{"compound": "cubic gallium monoarsenide", "system": "Ga vacancy paired with S substituting for As, charge -1, spin 1/2, about Cs symmetry, nucleus: As with 3 Ga at 2.43 to 2.47 Å, with the most spin, mean of 2 alike", "method": "DD-PBE0 on HSE06 geometries", "quadrupole coupling eQVzz/h of ⁷⁵As [MHz]": 39.9, "net spin on the atom (in its Voronoi cell) [electrons]": 0.228}